Calculated properties

Zr3CN (space group R-3, rhombohedral) was studied in HSE06, where its volume equals 14.8 Å³ per atom.

Within PET-OMat-S (machine-learned potential), IrCuGaAl (space group Cmme) is found to have a volume of 13.8 Å³ per atom.